Σ87 (11 -7 2)[11-2] symmetric tilt grain boundary in bcc Ta by r2SCAN meta-GGA (remark: may depend on the cell's size) -> minimum Ta–Ta separation 2.53 Å